Simulation summary

r2SCAN meta-GGA run on LaYMn4Ge4 [P4/mmm], (100) surface, ending in YMn2Ge2 over LaMn2Ge2 and, on the other side, ending in LaMn2Ge2 over YMn2Ge2 finished: average surface energy = 1.55 J/m^2, mean tensile surface stress averaged over in-plane directions = 0.6 N/m
r2SCAN meta-GGA run on BaCa6O(PO4)4 [R-3m], (01-12) surface plane, outermost layer BaO, subsurface 2 O and, on the other side, outermost layer 2 O, subsurface Ca finished: average surface energy = 0.89 J/m^2, offset of occupied surface levels above the VB edge = 0.84 eV, E_CBM − ESS (lowest unoccupied surface state) = 1.06 eV, mean tensile surface stress averaged over in-plane directions = -0.3 N/m
r2SCAN meta-GGA run on Fe5Ge [P-3m1], (0001) surface, ending in Fe over Fe and Fe and, on the other side, ending in Ge over Fe finished: average surface energy = 2.05 J/m^2, mean tensile surface stress averaged over in-plane directions = 1.8 N/m
r²SCAN+rVV10 run on Bi4As3S [Pm], (10-1) surface plane, outermost layer 2 Bi, subsurface 2 As and, on the other side, outermost layer AsS, subsurface 2 Bi finished: average surface energy = 0.43 J/m^2, mean tensile surface stress averaged over in-plane directions = 0.9 N/m